{"compound": "GaInY2O6", "space_group": "P-6m2", "system": "under biaxial strain of +3% in the (0001) plane", "method": "PBEsol", "mean electron effective mass [electron masses]": 0.37}
{"compound": "Ag4Mn2LaTm", "space_group": "Cmcm", "method": "PBE", "formation energy [eV per atom]": 0.04}